Calculated properties

Task: estimate the HSE06 on r2SCAN geometries result for a primary knock-on selenium atom in tungsten(IV) selenide (2H, bonded to 3 W, 150-atom periodic cell, 0 K, lattice optimised with r2SCAN+rVV10, four-index PKA direction [-1 0.04 0.96 0.42], 4° from the closest bond, path 0.2 Å from the W atom lying 2.5 Å ahead, E_R = 35.7 eV (single run)) (remark: not checked against measurements).
Answer: stored energy of the relaxed damage 9.62 eV

Task: estimate the PBEsol on r2SCAN geometries result for a recoiling As atom in InGaAs2 (CuAu-ordered zinc blende structure, bonded to 2 Ga and 2 In, 144-atom cell at 0 K, kicked about 3° off [1-1-1], 66° from pointing at a bonded neighbour, on a line that passes 2.3 Å from the As atom 3.7 Å ahead, one trajectory after a recoil of 10.9 eV) (remark: not checked against measurements).
Answer: stored energy of the relaxed damage 5.16 eV

Task: estimate the r2SCAN meta-GGA result for a primary knock-on antimony atom in diantimony tritelluride (tetradymite structure, primary knock-on atom coordinated by 6 Te, 140-atom simulation cell at 0 K with the r2SCAN+rVV10 lattice, Miller-Bravais recoil direction [-0.38 -0.62 1 0.15], 31° from the nearest bond direction, straight-line path passing 1.5 Å from the Te atom 2.6 Å ahead, single 7.57 eV recoil event) (remark: not checked against measurements).
Answer: stored energy of the relaxed damage 1.10 eV

Task: estimate the HSE06 on r2SCAN geometries result for a primary knock-on nitrogen atom in cubic boron nitride (#216) (single 29.7 eV recoil event in a 184-atom cell at 0 K, 4-fold B coordination, launched ~3° from [110] and 33° from the vector to a bonded neighbour, initial line of flight passing 0.1 Å from the N atom 2.5 Å ahead) (remark: not checked against measurements).
Answer: stored energy of the relaxed damage 14.46 eV